First-principles data

| Formula | Symmetry | System | Theory | Result |
|---|---|---|---|---|
| Rb2AgRhCl6 | P-3m1, No. 164 | - | HSE06 | calculated E_gap 2.77 eV |
| TaSbO4 | C2/c | - | r²SCAN | enthalpy of formation -2.42 eV/atom |
| α-yttrium | - | (0001) facet | PBE | γ_surf 1.01 J/m2 |
| Ge9As | P3m1, No. 156 | - | PBEsol | ρ 5.40 g/cm^3; D(EF) 0.19 per eV per atom |
| CeZr2O6 | Pmmn, No. 59 | - | r2SCAN+rVV10 | average volume per atom 11.8 Å3/atom |
| LiBiO2 | P4/nmm, No. 129 | - | HSE06 | calculated E_gap 1.67 eV |
| T-yttrium niobate | - | - | BEEF-vdW | magnetic moment 0.00 μB per atom |
| Er2MgCo2 | Cmmm | (001) surface | RPBE | RPBE E_ads(N2, molecular) -2.06 eV |